Calculated properties

compound & space group & system & method & remark & result \\
\hline
Cr1 Ta2 Ti1 & P4/mmm, #123 & - & MS0 & - & energy of formation 0.06 eV per atom \\
MgY4Ga3 & P4/mmm & - & MS2 & - & density of states within about 0.2 eV of the Fermi level 0.569 states/eV per atom \\
Au7Pt & Fm-3m & - & PET-OMAD-S (machine-learned potential) & - & volume 16.6 Å³ per atom \\
Al4PAs3 & R3m & - & PET-OMAD-S (machine-learned potential) & - & lowest optical phonon at the zone centre (negative if imaginary) 55.62 cm⁻¹; mean lattice thermal conductivity at 300 K 43.39 W/(m K); lattice thermal conductivity across the c axis at 300 K 49.02 W/(m K); mean lattice thermal conductivity at 300 K with a single isotope of each element 43.39 W/(m K) \\
TiGe & P213 & - & r2SCAN & without LO-TO splitting & top optical phonon 297 cm⁻¹ \\
Cd6 S5 Se1 & Pmm2, #25 & - & r2SCAN & - & hole mass (harmonic mean over directions) 0.386 m_e \\
Au2AgSn2 & P-3m1 & - & r2SCAN & - & energy of formation -0.07 eV per atom \\
H2 S3 Se1 Y2 & Pm, #6 & +1.5% uniaxial strain parallel to [010] & HSE06+D3(BJ) & - & calculated smallest direct gap 3.171 eV; energy relative to the unstrained cell 1.141 meV/atom; uniaxial stress, positive in tension 1.155 GPa \\